According to r2SCAN+rVV10, amorphous 53.8Ta<sub>2</sub>O<sub>5</sub>·46.2SiO<sub>2</sub> (remark: a learned potential made the glass; this method failed its lab check; its conductivities tend to be low) has an Allen-Feldman thermal conductivity at 600 K of 0.778 W m⁻¹ K⁻¹. At the r2SCAN+rVV10 level, a-Si<sub>17</sub>Se<sub>83</sub> (remark: a learned potential made the glass; this method failed its lab check; its conductivities tend to be low) shows an Allen-Feldman thermal conductivity at 100 K of 0.113 W m⁻¹ K⁻¹, an Allen-Feldman thermal conductivity at 150 K of 0.119 W m⁻¹ K⁻¹, an Allen-Feldman thermal conductivity at 200 K of 0.123 W m⁻¹ K⁻¹, an Allen-Feldman thermal conductivity at 250 K of 0.125 W m⁻¹ K⁻¹, an Allen-Feldman thermal conductivity at 400 K of 0.127 W m⁻¹ K⁻¹ and an Allen-Feldman thermal conductivity at 500 K of 0.128 W m⁻¹ K⁻¹. According to r2SCAN+rVV10, a-Al<sub>0.39</sub>Si<sub>0.31</sub>Hf<sub>0.21</sub>Zr<sub>0.09</sub>O<sub>0.829</sub>N<sub>0.651</sub> (remark: a learned potential made the glass; this method failed its lab check; its conductivities tend to be low) has an Allen-Feldman thermal conductivity at 100 K of 0.364 W m⁻¹ K⁻¹, an Allen-Feldman thermal conductivity at 150 K of 0.554 W m⁻¹ K⁻¹, an Allen-Feldman thermal conductivity at 200 K of 0.702 W m⁻¹ K⁻¹, an Allen-Feldman thermal conductivity at 250 K of 0.813 W m⁻¹ K⁻¹, an Allen-Feldman thermal conductivity at 400 K of 1.01 W m⁻¹ K⁻¹ and an Allen-Feldman thermal conductivity at 500 K of 1.07 W m⁻¹ K⁻¹. At the r2SCAN+rVV10 level, a-In<sub>17</sub>As<sub>26</sub>Se<sub>57</sub> (remark: a learned potential made the glass; this method failed its lab check; its conductivities tend to be low) shows an Allen-Feldman thermal conductivity at 100 K of 0.154 W m⁻¹ K⁻¹, an Allen-Feldman thermal conductivity at 150 K of 0.166 W m⁻¹ K⁻¹, an Allen-Feldman thermal conductivity at 200 K of 0.170 W m⁻¹ K⁻¹, an Allen-Feldman thermal conductivity at 250 K of 0.173 W m⁻¹ K⁻¹, an Allen-Feldman thermal conductivity at 400 K of 0.175 W m⁻¹ K⁻¹ and an Allen-Feldman thermal conductivity at 500 K of 0.176 W m⁻¹ K⁻¹. According to r2SCAN+rVV10, a-Hf<sub>0.54</sub>Zr<sub>0.46</sub>O<sub>1.15</sub>N<sub>0.567</sub> (remark: a learned potential made the glass; this method failed its lab check; its conductivities tend to be low) has an Allen-Feldman thermal conductivity at 600 K of 0.995 W m⁻¹ K⁻¹. According to r2SCAN+rVV10, a-Ga<sub>20</sub>As<sub>22</sub>Se<sub>36</sub>S<sub>22</sub> (remark: a learned potential made the glass; this method failed its lab check; its conductivities tend to be low) has an Allen-Feldman thermal conductivity at 600 K of 0.192 W m⁻¹ K⁻¹. At the r2SCAN+rVV10 level, a-Ge<sub>36</sub>Te<sub>28</sub>Se<sub>36</sub> (remark: a learned potential made the glass; this method failed its lab check; its conductivities tend to be low) shows an Allen-Feldman thermal conductivity at 600 K of 0.143 W m⁻¹ K⁻¹. According to r2SCAN+rVV10, amorphous Ge16Se54S30 (remark: a learned potential made the glass; this method failed its lab check; its conductivities tend to be low) has an Allen-Feldman thermal conductivity at 100 K of 0.109 W m⁻¹ K⁻¹, an Allen-Feldman thermal conductivity at 150 K of 0.115 W m⁻¹ K⁻¹, an Allen-Feldman thermal conductivity at 200 K of 0.117 W m⁻¹ K⁻¹, an Allen-Feldman thermal conductivity at 250 K of 0.119 W m⁻¹ K⁻¹, an Allen-Feldman thermal conductivity at 400 K of 0.120 W m⁻¹ K⁻¹ and an Allen-Feldman thermal conductivity at 500 K of 0.121 W m⁻¹ K⁻¹. At the r2SCAN+rVV10 level, amorphous 39.4In<sub>2</sub>O<sub>3</sub>·42.5SnO<sub>2</sub>·11Ga<sub>2</sub>O<sub>3</sub>·7.1Al<sub>2</sub>O<sub>3</sub> (remark: a learned potential made the glass; this method failed its lab check; its conductivities tend to be low) shows an Allen-Feldman thermal conductivity at 600 K of 0.884 W m⁻¹ K⁻¹. According to r2SCAN+rVV10, amorphous Zr63Al37 oxide (remark: a learned potential made the glass; this method failed its lab check; its conductivities tend to be low) has an Allen-Feldman thermal conductivity at 100 K of 0.483 W m⁻¹ K⁻¹, an Allen-Feldman thermal conductivity at 150 K of 0.707 W m⁻¹ K⁻¹, an Allen-Feldman thermal conductivity at 200 K of 0.874 W m⁻¹ K⁻¹, an Allen-Feldman thermal conductivity at 250 K of 0.995 W m⁻¹ K⁻¹, an Allen-Feldman thermal conductivity at 400 K of 1.19 W m⁻¹ K⁻¹ and an Allen-Feldman thermal conductivity at 500 K of 1.25 W m⁻¹ K⁻¹. According to r2SCAN+rVV10, amorphous 28.3Al<sub>2</sub>O<sub>3</sub>·55.3GeO<sub>2</sub>·13.2SiO<sub>2</sub>·3.3Ga<sub>2</sub>O<sub>3</sub> (remark: a learned potential made the glass; this method failed its lab check; its conductivities tend to be low) has an Allen-Feldman thermal conductivity at 100 K of 0.412 W m⁻¹ K⁻¹, an Allen-Feldman thermal conductivity at 150 K of 0.570 W m⁻¹ K⁻¹, an Allen-Feldman thermal conductivity at 200 K of 0.678 W m⁻¹ K⁻¹, an Allen-Feldman thermal conductivity at 250 K of 0.755 W m⁻¹ K⁻¹, an Allen-Feldman thermal conductivity at 400 K of 0.885 W m⁻¹ K⁻¹ and an Allen-Feldman thermal conductivity at 500 K of 0.928 W m⁻¹ K⁻¹. At the r2SCAN+rVV10 level, amorphous Hf54Si27Zr19 oxide (remark: a learned potential made the glass; this method failed its lab check; its conductivities tend to be low) shows an Allen-Feldman thermal conductivity at 100 K of 0.357 W m⁻¹ K⁻¹, an Allen-Feldman thermal conductivity at 150 K of 0.488 W m⁻¹ K⁻¹, an Allen-Feldman thermal conductivity at 200 K of 0.587 W m⁻¹ K⁻¹, an Allen-Feldman thermal conductivity at 250 K of 0.659 W m⁻¹ K⁻¹, an Allen-Feldman thermal conductivity at 400 K of 0.782 W m⁻¹ K⁻¹ and an Allen-Feldman thermal conductivity at 500 K of 0.823 W m⁻¹ K⁻¹.